Computed values

rev-vdW-DF2 run on O3 adsorbed on Ru(10-15) precovered with 1.2 chd per nm², 1.69 nm² cell, chd: 1,3-cyclohexadiene (remark: includes a transfer of charge that depends on the cell, and is probably overstated; an adsorbed state may be short-lived; only a state on top of the layer, and a chemisorbed one may have been missed; it may split as it lands) finished: Bader charge on the adsorbate (net) = -0.40 e, change in surface work function after adsorption = 0.87 eV, ω_max of the adsorbate (harmonic) = 1055 cm⁻¹
rev-vdW-DF2 run on Ir(acac)(CO)2 adsorbed on Ir(211) precovered with 7.7 CO per nm², 1.82 nm² cell, acac: acetylacetonate (remark: an adsorbed state may be short-lived; it may split as it lands) finished: Bader charge on the adsorbate (net) = 0.01 e, change in surface work function after adsorption = -0.68 eV, ω_max of the adsorbate (harmonic) = 3067 cm⁻¹
rev-vdW-DF2 run on MoI4 adsorbed on Mo(110) with an Zn precoverage of 14.3 nm⁻², simulation cell of 1.12 nm² in the surface plane finished: Bader charge on the adsorbate (net) = -0.97 e, change in surface work function after adsorption = 0.08 eV, ω_max of the adsorbate (harmonic) = 174 cm⁻¹
rev-vdW-DF2 run on Rh(Me-amd)(CO)2 adsorbed on Rh(111) precovered with 1.9 Me-amd per nm², 1.57 nm² cell, Me-amd: N,N'-dimethylacetamidinate finished: Bader charge on the adsorbate (net) = -0.79 e, change in surface work function after adsorption = -0.07 eV, ω_max of the adsorbate (harmonic) = 3082 cm⁻¹